Simulation summary

Crystal & Symmetry & System & Functional & ΔE_f [eV] \\
\hline
WTiSi2 & Imm2 & neutral O interstitial, 32-atom cell, from the pure elements & PBE & -0.57 \\
Co3NiSi8 & I4/mmm & neutral Co vacancy (site 1 of 2), 24-atom cell, from the pure elements & PBE & 2.63 \\
Mg5Ge & R32 & neutral Mg vacancy (next to 3 Ge and 9 Mg), 24-atom cell, Mg-rich & PET-OMat-S (machine-learned potential) & 0.41 \\
intermetallic TiTaAl6 & P4/mmm & neutral N interstitial (N_{i}), vs. pure elements, 32 atoms/cell & r2SCAN & -0.43 \\